DFT results

formula, system, theory, remark, result
oxygen vacancy in TiN(001)/monoclinic HfO2(010)/TiN(001) capacitor stack with 3.7 nm⁻² of additional oxygen, "7.0 Å from the electrode's outer plane at interface 1, in the monoclinic HfO2, at a site bonded to 4 Hf, 9.4×10¹³ per cm²", LAK, one site in one model, charge state at the electrode's Fermi level 2 e; number of Bader electrons that the electrode gains from the defect 1.11
interstitial O in a stack of orthorhombic Hf0.5Zr0.5O2 between W(001) electrodes with 6.0 more O per nm², "7.1 Å from the electrode's outer plane at interface 1, in the orthorhombic Hf0.5Zr0.5O2, 7.5×10¹³ per cm²", HSE06, one site in one model; the defect moves or rebonds away from this site, "charge state at the electrode's Fermi level -2 e; number of Bader electrons that the electrode gains from the defect -1.06; length of the O atom's shortest bond, to Zr 2.03 Å; Bader charge of the O atom -1.37 e"
an O vacancy in a stack of monoclinic HfO2(010) between Pt(111) electrodes, "9.7 Å from the electrode's outer plane at interface 1, in the monoclinic HfO2, at a site bonded to 3 Hf, 9.4×10¹³ per cm²", HSE06, one site in one model; includes a false magnetism of the electrode, "charge state at the electrode's Fermi level 2 e; number of Bader electrons that the electrode gains from the defect 0.83; shortest distance across the vacancy, Hf-Hf 3.63 Å"
H on O's site in a stack of monoclinic ZrO2(010) between TiN(001) electrodes with 5.5 more O per nm², "10.0 Å from the electrode's outer plane at interface 1, in the monoclinic ZrO2, at a site bonded to 3 Zr, 9.2×10¹³ per cm²", LAK, one site in one model, charge state at the electrode's Fermi level 1 e; number of Bader electrons that the electrode gains from the defect 0.37; Bader charge of the H atom -0.66 e
La-substituted Al site in an a-Al2O3 stack with TiN(001) electrodes on both sides and 5.2 more O per square nanometre, "8.9 Å from the electrode's outer plane at interface 2, in the amorphous Al2O3, at a site bonded to 4 O, 8.6×10¹³ per cm²", r2SCAN, one site in one model; includes another atom's leaving its site, "charge state at the electrode's Fermi level 0.00 e; number of Bader electrons that the electrode gains from the defect 0.08; Bader charge of the La atom 2.13 e; length of the La atom's shortest bond, to O 2.19 Å"